Simulation summary

When TiRu2Ni (P4/mmm, #123) is calculated with LDA, the electronic DOS in a window of about ±0.2 eV centered on the Fermi energy is 0.993 states/eV per atom and the ⟨vF⟩ is 3.920 10⁵ m/s.
When TiNbW2N4 (Pmm2, #25) is calculated with optPBE-vdW, the electronic DOS in a window of about ±0.2 eV centered on the Fermi energy is 0.315 states/eV per atom.
When Sn3Ge4C (P3m1, #156) (uniaxial strain ε = +2% along [0001]) is calculated with PBEsol+D3(BJ) (remark: doubtful), the electronic DOS in a window of about ±0.2 eV centered on the Fermi energy is 0.142 states/eV per atom.
We ran optB88-vdW on NiAs-type aluminum arsenide ((0001) biaxial strain, ε = -2.4%) and found that its electronic DOS in a window of about ±0.2 eV centered on the Fermi energy is 0.254 states/eV per atom, its ⟨vF⟩ is 5.662 10⁵ m/s and its average in-plane stress (σxx + σyy)/2 (tensile > 0) is -3.806 GPa.
We ran GGA-PBEsol on yttrium monocarbide (YC) (R-3m, #166) (constrained to the YB lattice) and found that its electronic DOS in a window of about ±0.2 eV centered on the Fermi energy is 0.491 states/eV per atom, its ⟨vF⟩ is 4.741 10⁵ m/s, its polarization-averaged intraband plasma energy is 4.977 eV, its ħω_p,ab is 5.940 eV, its Drude ħω_p (c-axis component) is 1.936 eV and its ⟨ρλ⟩ (orientational average) is 12.31 10⁻¹⁶ Ω m².
When ThCr2Si2-type BaRh2As2 is calculated with mBEEF, the electronic DOS in a window of about ±0.2 eV centered on the Fermi energy is 0.590 states/eV per atom.
We ran HSE06 on ZrCu2Ni2Ga (Imm2, #44) ((001) biaxial strain, ε = +1%) and found that its electronic DOS in a window of about ±0.2 eV centered on the Fermi energy is 0.573 states/eV per atom, its energy difference ΔE with respect to the unstrained lattice is 1.713 meV atom⁻¹ and its average in-plane stress (σxx + σyy)/2 (tensile > 0) is 1.871 GPa.
We ran r²SCAN+rVV10 on BaSrCu4 (Immm, #71) and found that its electronic DOS in a window of about ±0.2 eV centered on the Fermi energy is 0.391 states/eV per atom.
When NbTaMo4 (Cmm2, #35) is calculated with optB88-vdW, the electronic DOS in a window of about ±0.2 eV centered on the Fermi energy is 0.556 states/eV per atom.
We ran SCAN+rVV10 on MoW7 (P4/mmm, #123) (remark: doubtful) and found that its electronic DOS in a window of about ±0.2 eV centered on the Fermi energy is 0.468 states/eV per atom.
We ran WC on ThSi2-type barium digermanide and found that its electronic DOS in a window of about ±0.2 eV centered on the Fermi energy is 0.371 states/eV per atom.
We ran GGA-PBEsol on W2PtRu (Amm2, #38) and found that its electronic DOS in a window of about ±0.2 eV centered on the Fermi energy is 0.858 states/eV per atom, its modulus of rigidity (Hill average) is 134.2 GPa, its polycrystalline Young's modulus (Hill) is 353.8 GPa, its Poisson's ratio (Voigt–Reuss–Hill average) is 0.318, its longitudinal wave velocity of the polycrystalline aggregate is 5.199 km/s and its transverse wave speed cT in a polycrystalline solid is 2.686 km/s.
When NbTiMo2 (F-43m, #216) (constrained to the NbWMo2 lattice) is calculated with mBEEF, the electronic DOS in a window of about ±0.2 eV centered on the Fermi energy is 1.026 states/eV per atom and the ⟨vF⟩ is 5.361 10⁵ m/s.
When CuAg (P6/mmm, #191) is calculated with optB86b-vdW, the electronic DOS in a window of about ±0.2 eV centered on the Fermi energy is 0.310 states/eV per atom.
We ran WC on ZrTiNb2N2 (Pm, #6) and found that its electronic DOS in a window of about ±0.2 eV centered on the Fermi energy is 0.424 states/eV per atom.
When V2Ru3 (I4/mmm, #139) is calculated with r²SCAN, the electronic DOS in a window of about ±0.2 eV centered on the Fermi energy is 0.767 states/eV per atom, the polarization-averaged intraband plasma energy is 3.462 eV, the ħω_p,ab is 3.926 eV, the Drude ħω_p (c-axis component) is 2.265 eV, the ⟨ρλ⟩ (orientational average) is 13.19 10⁻¹⁶ Ω m² and the product of resistivity and electron mean free path in the ab plane is 10.62 10⁻¹⁶ Ω m².